Calculated properties

When the (310) surface of Al4As2S3 [Cmc21] is calculated with r²SCAN+rVV10 (remark: perhaps lowered by a distortion), the surface energy σ is 0.7 J m⁻².
We ran r²SCANh on Ti₁₅AuO₃₂ [C2/m] (remark: the magnetic order is undecided) and found that its maximum atomic magnetic moment μ_max is 0.37 μB and its saturation magnetization is 0.02 T.
When the (100) face of HgSiSe₃ [Pnma] is calculated with r2SCAN, the surface energy σ is 0.3 J m⁻².
We ran HSE06 on MgCs₄Cl₆ [R3̄c] and found that its calculated minimum direct band gap is 6.06 eV.